Calculated properties

According to r2SCAN, BaPt₃In₂ (P6/mmm) has a reflectance (450 nm) of 48 %, a reflectance (550 nm) of 64 %, a reflectance (633 nm) of 69 % and a reflectance (650 nm) of 69 %.
At the r2SCAN level, Ca₂Cu₃Ga₂ (C2/m) shows a field gradient Vzz (Ca) of 2.38 ×10²¹ V/m², a field gradient's asymmetry (Ca) of 0.94, a quadrupole coupling size (Ca) of 2.35 MHz, a highest NQR line (Ca) of 0.455 MHz, a field gradient Vzz (Ga) of -3.06 ×10²¹ V/m² and a field gradient's asymmetry (Ga) of 0.37.